DFT results

r²SCAN+rVV10 run on H at an interstitial site near the interface between the WSe2 monolayer and its amorphous HfO2 overlayer, interface 2, 0.3 Å deep in monolayer WSe2, binds 1 O when in charge state +1 and 1 Se when in charge state -1 (remark: one site in one model; a metastable level in HSE06; the same calculation in HSE06 missed its lab check) finished: energy separation from the monolayer WSe2 VBM up to the (0/-1) transition level = 1.04 eV